Within DFT-r2SCAN, Pr2ONI (space group I-4m2) (remark: 4f moments left out) is found to have a magnetization M of 0.0 μ_B/atom.
BeF4Sn (space group #11) was studied in DFT-r2SCAN, where its magnetization M equals 0.0 μ_B/atom.
Within DFT-r2SCAN, orthorhombic AgSCN (space group Pnnm) is found to have a magnetization M of 0.0 μ_B/atom.
Within DFT-r2SCAN, AlBaF6K (space group #186) is found to have a magnetization M of 0.0 μ_B/atom.
Cu8P4H (space group Pm-3m) was studied in DFT-r2SCAN, where its magnetization M equals 0.0 μ_B/atom.
Within DFT-r2SCAN, Ca2TiO4 (space group Pbca) is found to have a magnetization M of 0.0 μ_B/atom.
Within DFT-r2SCAN, BrLa3O4 (space group #166) is found to have a magnetization M of 0.0 μ_B/atom.
Ag3IrS6Ta2 (space group #166) was studied in r²SCAN+rVV10, where its magnetization M equals 0.0 μ_B/atom.